First-principles data

Task: estimate the r²SCAN result for La5RuPb3 intermetallic (space group P63/mcm).
Answer: electrons per atom (filled shells, La 5d) 2.0, band centre from the Fermi level (filled shells, La 5d) -1.57 eV, electrons per atom (filled shells, La 4f) 0.2, band centre from the Fermi level (filled shells, La 4f) -1.14 eV, electrons per atom (filled shells, Ru 4d) 7.4 and band centre from the Fermi level (filled shells, Ru 4d) -1.81 eV

Q: What does r²SCAN give for barium rhodium hydride (Ba2RhH5) (space group I4mm)?
A: The electrons per atom (filled shells, Ba 5p) is 6.0, the band centre from the valence band top (filled shells, Ba 5p) is -13.87 eV, the electrons per atom (filled shells, Rh 4d) is 8.5, the band centre from the valence band top (filled shells, Rh 4d) is -2.77 eV, the electrons per atom (filled shells, H 1s) is 1.4 and the band centre from the valence band top (filled shells, H 1s) is -4.42 eV.

Task: estimate the r²SCAN result for Zr3Co4As4 (space group Pm).
Answer: electrons per atom (filled shells, Zr 4d) 3.2, band centre from the Fermi level (filled shells, Zr 4d) -2.94 eV, electrons per atom (filled shells, Co 3d) 7.9, band centre from the Fermi level (filled shells, Co 3d) -2.18 eV, electrons per atom (filled shells, As 4s) 1.5 and band centre from the Fermi level (filled shells, As 4s) -12.22 eV

Q: What does r²SCAN give for Y2TiNbSi2 (space group P-4m2)?
A: The electrons per atom (filled shells, Y 4d) is 2.1, the band centre from the Fermi level (filled shells, Y 4d) is -1.75 eV, the electrons per atom (filled shells, Ti 3d) is 2.8, the band centre from the Fermi level (filled shells, Ti 3d) is -1.25 eV, the electrons per atom (filled shells, Nb 4d) is 4.4 and the band centre from the Fermi level (filled shells, Nb 4d) is -1.63 eV.

Q: What does r²SCAN+U give for Na4Cu(P3O9)2·4H2O (space group P-1)?
A: The electrons per atom (filled shells, O 2p) is 5.0 and the band centre from the valence band top (filled shells, O 2p) is -3.05 eV.

Task: estimate the r²SCAN+rVV10 result for C18H15N3O (space group P-1).
Answer: electrons per atom (filled shells, C 2p) 2.8, band centre from the valence band top (filled shells, C 2p) -5.34 eV, electrons per atom (filled shells, H 1s) 0.7, band centre from the valence band top (filled shells, H 1s) -6.46 eV, electrons per atom (filled shells, O 2p) 4.6 and band centre from the valence band top (filled shells, O 2p) -3.85 eV

Task: estimate the r²SCAN+rVV10 result for rubidium lead beryllium bromide (RbPbBeBr5) (space group C2/c).
Answer: electrons per atom (filled shells, Rb 4p) 6.0, band centre from the valence band top (filled shells, Rb 4p) -9.69 eV, electrons per atom (filled shells, Pb 6s) 2.0, band centre from the valence band top (filled shells, Pb 6s) -6.57 eV, electrons per atom (filled shells, Pb 6p) 1.4 and electrons per atom (filled shells, Br 4p) 5.4

Task: estimate the r²SCAN result for BaAgGa (space group P213).
Answer: electrons per atom (filled shells, Ga 4p) 2.9 and band centre from the Fermi level (filled shells, Ga 4p) -1.59 eV

Task: estimate the r²SCAN+rVV10 result for BaPt(CN)4·4H2O (space group C2/c).
Answer: electrons per atom (filled shells, O 2p) 5.0, band centre from the valence band top (filled shells, O 2p) -5.72 eV, electrons per atom (filled shells, N 2p) 3.7, band centre from the valence band top (filled shells, N 2p) -4.14 eV, electrons per atom (filled shells, H 1s) 0.4 and band centre from the valence band top (filled shells, H 1s) -8.63 eV

Q: What does r²SCAN+rVV10 give for sodium thorium telluride (Na2ThTe3) (space group C2/m)?
A: The electrons per atom (filled shells, Th 6d) is 2.4, the electrons per atom (filled shells, Th 5f) is 0.6, the band centre from the valence band top (filled shells, Th 5f) is -0.67 eV, the electrons per atom (filled shells, Te 5s) is 1.7, the band centre from the valence band top (filled shells, Te 5s) is -9.68 eV and the electrons per atom (filled shells, Te 5p) is 4.7.

Q: What does r²SCAN+rVV10 give for nickel vanadium telluride (NiVTe2) (space group Cmce)?
A: The electrons per atom (filled shells, Te 5p) is 4.3 and the band centre from the Fermi level (filled shells, Te 5p) is -3.56 eV.

Task: estimate the r²SCAN result for barium holmium palladium oxide (BaHo2PdO5) (space group P4/mbm).
Answer: electrons per atom (filled shells, O 2p) 5.0 and band centre from the valence band top (filled shells, O 2p) -2.62 eV

Q: What does r²SCAN give for Ba9Ge3N2 (space group P-3m1)?
A: The electrons per atom (filled shells, Ba 5p) is 6.0, the band centre from the Fermi level (filled shells, Ba 5p) is -14.10 eV, the electrons per atom (filled shells, Ge 4s) is 1.8, the band centre from the Fermi level (filled shells, Ge 4s) is -6.99 eV, the electrons per atom (filled shells, Ge 4p) is 4.1 and the band centre from the Fermi level (filled shells, Ge 4p) is -0.82 eV.

Q: What does r²SCAN+U give for MgCrP2O7 (space group C2)?
A: The electrons per atom (filled shells, Cr 3d) is 4.4, the band centre from the valence band top (filled shells, Cr 3d) is -1.35 eV, the electrons per atom (filled shells, P 3p) is 0.9, the band centre from the valence band top (filled shells, P 3p) is -7.35 eV, the electrons per atom (filled shells, O 2p) is 4.9 and the band centre from the valence band top (filled shells, O 2p) is -5.17 eV.

Task: estimate the r²SCAN+rVV10 result for Fe(C3H6O)2(SCN)2 (space group P-1).
Answer: electrons per atom (filled shells, N 2p) 3.8, band centre from the valence band top (filled shells, N 2p) -5.25 eV, electrons per atom (filled shells, H 1s) 0.6, band centre from the valence band top (filled shells, H 1s) -6.62 eV, electrons per atom (filled shells, Fe 3d) 6.2 and band centre from the valence band top (filled shells, Fe 3d) -3.17 eV

Q: What does r²SCAN give for bismuth gallium ruthenium oxide (BiGa2RuO8) (space group Cmmm)?
A: The electrons per atom (filled shells, Ga 4p) is 0.7, the band centre from the valence band top (filled shells, Ga 4p) is -4.49 eV, the electrons per atom (filled shells, Ru 4d) is 5.6, the band centre from the valence band top (filled shells, Ru 4d) is -3.84 eV, the electrons per atom (filled shells, O 2p) is 4.9 and the band centre from the valence band top (filled shells, O 2p) is -3.32 eV.